First-principles data

With rev-vdW-DF2, we obtain for the reaction Ni(acac)2* → Ni(acac)* + acac* on Ni/Si-terminated NiSi(111) precovered with 5.2 Cl per nm² (1.54 nm² cell, acac: acetylacetonate) (remark: the layer rearranges into a higher form than its reference, and a lower one may exist; the search may have missed a lower arrangement of the layer; a lower path may have been missed; the saddle is mainly another motion than the bond's breaking; DFT didn't follow the whole path) a Ni-O distance in the transition state (breaking bond) of 2.03 Å, a magnitude of the transition state's imaginary frequency (rigid slab) of 69 cm-1, a net Bader charge on the adsorbate in the transition state of -1.48 e and a zero-point correction to the forward barrier of -0.07 eV.